Computed values

With PBE0-D3(BJ)//ωB97X-D3(BJ), we obtain for the gas-phase dissociative electron attachment e⁻ + SiMe3(OEt) → SiMe3⁻ + OEt (remark: not checked against measurements; a structure keeps a stray imaginary mode) a thermochemical threshold energy at 0 K of 4.00 eV.
Calculations on a rearranged form of fluorinated monoclinic HfO2(-111), with F, after replacing 2.3 O per nm² by 2 F each (1.31 nm² cell) with HSE06//r²SCAN+rVV10 (remark: a rebuilt layer, which a real surface needn't reach) yield a shift of the vacuum level from the unmodified surface (against the potential deep in the slab) of -0.92 eV.
Calculations on YVB4 in Pbam (r2SCAN structure, axes c < a < b) with r²SCAN with spin–orbit coupling yield a ballistic conductance per area (across the (001) plane) of 0.206 ×10¹⁵ S/m², a ballistic conductance per area (across the (100) plane) of 0.120 ×10¹⁵ S/m², a ballistic conductance per area (across the (010) plane) of 0.170 ×10¹⁵ S/m², a ballistic conductance per area (across the (110) plane) of 0.137 ×10¹⁵ S/m², a ballistic conductance per area (across the (101) plane) of 0.190 ×10¹⁵ S/m² and a ballistic conductance per area (across the (011) plane) of 0.205 ×10¹⁵ S/m².
Calculations on the reaction Ni(CO)<sub>3</sub>(PH<sub>3</sub>)(g) + e⁻ → Ni(CO)<sub>2</sub>(PH<sub>3</sub>)⁻(g) + CO(g) with r²SCAN-D4//ωB97X-D3(BJ) (remark: not checked against measurements; the double hybrid and the other functionals disagree) yield a thermochemical threshold energy at 0 K of 0.61 eV.
Calculations on V on C's site in C in Fd-3m (charge -1, 2 unpaired electrons) with HSE06 (remark: from a small supercell, whose images affect the defect strongly) yield a distance from V to C (the 4 nearest C) of 1.80 Å and a stretching force constant between V and C (the 4 nearest C) of 29.9 eV/Å².
With transition-state theory on optB88-vdW//r²SCAN+rVV10, we obtain for RuO4 adsorbed on a full inhibitor layer of 1,3-dimethylimidazol-2-ylidene (bound by IMe + H* → C5H9N2*; 0.7 per nm²) on a-SiO<sub>2</sub> with a surface OH coverage of 4.1 per nm² (1.45 nm² cell) (remark: not checked against measurements; one patch of a glass that a learned potential made; the slab has a lower form; with estimated vibrations) a Arrhenius activation energy of molecular desorption (250 °C) of 0.55 eV, a log10 of the rate constant of molecular desorption in s⁻¹ (150 °C) of 8.8, a log10 of the rate constant of molecular desorption in s⁻¹ (250 °C) of 10.1 and a log10 of the rate constant of molecular desorption in s⁻¹ (350 °C) of 10.9.
With LAK on r²SCAN geometries, we obtain for a Zn atom (neighbours O at 1.96, 1.99 and 2.01 Å; H at 1.78 Å; nearest metal Zn at 2.80 Å; 1.78 Å from the defect) at an O vacancy holding one H (charge +1; as H on metal; the missing O was bonded to 1 In and 3 Zn; nearest metals In at 1.9 Å, Zn at 2.0 Å, Zn at 2.0 Å, Zn at 2.3 Å and Zn at 3.4 Å) in non-crystalline In-Zn oxide of metal composition In:Zn = 1:3 (remark: such values missed their lab check; a learned potential made the glass; includes a lasting rearrangement of the glass) a quadrupole coupling C_Q of ⁶⁷Zn of 14.8 MHz and a field-gradient asymmetry η of 0.27.
Calculations on the reaction Hf* + 4 F* + 2 HCOOH(g) → Hf vacancy + HfF2(HCOO)2(g) + 2 HF(g) at a top Hf atom (originally bonded to 6 F) on HfF4(100) (1.52 nm² cell) with HSE06-D3(BJ)//r²SCAN+rVV10 (remark: r2SCAN+rVV10 missed its lab check on which materials etch) yield an overall reaction energy per atom removed of 3.57 eV.
Calculations on an interstitial Mo atom in cubic BN with DD-RSH-CAM (remark: a lower state may be missing; not converged with the cell's size; less sure for a partly filled d or f shell; a charge may not be stable; this method missed its lab check) yield a transition level above valence band (+2/+1) of 2.09 eV and a transition level below conduction band (+2/+1) of 4.45 eV.
With r2SCAN, we obtain for a Zn atom (bonded to 4 O at 1.92 to 2.02 Å) in amorphous InGaZnO4 (cooled at 3 K/ps) (defect-free, quenched sample 1) (remark: such values missed their lab check; a learned potential made the glass) a quadrupole coupling C_Q of ⁶⁷Zn of 13.5 MHz and a field-gradient asymmetry η of 0.64.
With rev-vdW-DF2 on r²SCAN+rVV10 geometries, we obtain for one CO molecule in hydrogenated amorphous silicon carbonitride (SiCN:H) with 21% H (modelled as Si46N32C26H28) (at one cell's lowest site, centred 2.15 Å from the nearest atom of the undisturbed glass, closest contact O to H 2.08 Å) (remark: not checked against measurements; the glass is a bond-switching model; for the intact gas, which may also react with the glass) a solution energy (from the free gas, negative if bound) of 0.18 eV.
With PBE0-D3(BJ)//ωB97X-D3(BJ), we obtain for the gas-phase dissociative ionization e⁻ + AlPhCl2 → AlCl2 + Ph⁺ + 2 e⁻ (remark: not checked against measurements) a thermochemical threshold energy at 0 K of 12.11 eV.
With vdW-DF2, we obtain for hexafluoroacetylacetone (enol) adsorbed on bare θ-TaN(0001), ending in Ta (coverage 1.12 per nm², reacted: split into C5HO2F6 (on Ta) and H (on Ta), 1 O-H bond opened) (remark: the same calculation in r2SCAN+rVV10 missed its lab check; the surface is metastable, as it has a lower form; other products may be lower) a reactive adsorption energy from the gas (negative if exothermic) of -5.42 eV.
Calculations on gaseous In(acac)3 (name: tris(acetylacetonato)indium) with ωB97M-V//ωB97X-D3(BJ) yield a C 2p share of the orbital emptied by vertical ionization of 61 %, a O 2p share of the orbital emptied by vertical ionization of 34 % and a root-mean-square radius of the orbital emptied by vertical ionization of 1.7 Å.
Calculations on Zn-Zr co-doped wurtzite AlN with 8.33% Zn and 8.33% Zr on the cation sites ((0001) film at -2% biaxial strain, one quasi-random Al40Zn4Zr4N48 cell) with PBEsol (remark: the same calculation in r2SCAN+rVV10 missed its lab check) yield an optical permittivity perpendicular to c of 5.10 and an optical permittivity along c of 5.47.
Calculations on the gas-phase conversion of PtCl2(CO)2 to Pt(SiH3)Cl(CO)2 via silylation by SiH4 with release of HCl with transition-state theory with Eckart tunneling on ωB97M-V//ωB97X-D3(BJ) (remark: not checked against measurements) yield a log10 of the rate constant in cm³ molecule⁻¹ s⁻¹ (100 °C, high-pressure limit) of -28.2, a log10 of the rate constant in cm³ molecule⁻¹ s⁻¹ (200 °C, high-pressure limit) of -25.0, a log10 of the rate constant in cm³ molecule⁻¹ s⁻¹ (300 °C, high-pressure limit) of -22.9 and a log10 of the rate constant in cm³ molecule⁻¹ s⁻¹ (400 °C, high-pressure limit) of -21.3.